r2SCAN meta-GGA gives C on O's site with added H near the interface of amorphous SiO2 on amorphous InGaZnO4 (model 2) (1.9 Å into the amorphous InGaZnO4 from interface 1) (remark: one site in one model; a metastable level in HSE06; the glass itself may hold the carrier; its depth differs with its charge; the same calculation in HSE06 missed its lab check) a transition level above valence band of amorphous InGaZnO4 (0/-1) of 1.39 eV.